{"formula": "Sr3CaHfO6", "sg": "R-3c", "xc": "DFT-HSE06", "computed E_g (direct) [eV]": 5.60, "computed E_gap with SO coupling [eV]": 5.52}
{"formula": "GaSe", "sg": "P-3m1, trigonal", "measured": "GaSe (layered): band gap 2.05 eV (300 K, direct); GaSe (mixed γ-ε): smallest direct gap 2.13 eV (single crystal, 1.5 K, at zone centre, mixed γ-ε stacking, exciton series fit)", "xc": "DFT-HSE06", "computed E_g (direct) [eV]": 1.63, "computed E_gap with SO coupling [eV]": 1.60}
{"formula": "TlLaO3", "sg": "P63cm", "xc": "DFT-HSE06", "computed E_g (direct) [eV]": 2.47, "computed E_gap with SO coupling [eV]": 2.42}
{"formula": "double perovskite Ba2InTaO6", "xc": "DFT-HSE06", "computed E_g (direct) [eV]": 5.93}
{"formula": "LaMgAgAs2", "sg": "P3m1, trigonal", "xc": "DFT-HSE06", "computed E_g (direct) [eV]": 1.81, "computed E_gap with SO coupling [eV]": 1.08}
{"formula": "CuGa3As2Se2", "sg": "P-4m2, tetragonal", "xc": "DFT-HSE06", "computed E_g (direct) [eV]": 0.97, "computed E_gap with SO coupling [eV]": 0.89}
{"formula": "Ba4NiO6", "sg": "R-3c, rhombohedral", "xc": "r²SCAN+rVV10", "computed E_g (direct) [eV]": 1.24}
{"formula": "LuZn(PO4)(SO4)", "sg": "I-4m2, tetragonal", "xc": "DFT-HSE06", "computed E_g (direct) [eV]": 6.01}